With LAK on r2SCAN geometries, we obtain for an O atom (bonded to 2 In and 2 Zn; to 2 In and 1 Zn without the defect; 2.73 Å from the defect) at an O vacancy holding one H (charge -1; as H on metal; the missing O was bonded to 1 In, 1 Ga and 1 Zn; nearest metals Zn at 1.6 Å, In at 2.0 Å, Ga at 2.5 Å, Zn at 3.1 Å and Zn at 3.5 Å) in amorphous InGaZnO4 (cooled at 270 K/ps) (remark: such values missed their lab check; a learned potential made the glass; it may ionize in a larger cell; metals trap two of the electrons, and in HSE06 such forms are almost never as stable as charge +1; includes a lasting rearrangement of the glass) a quadrupole coupling C_Q of ¹⁷O of 1.09 MHz.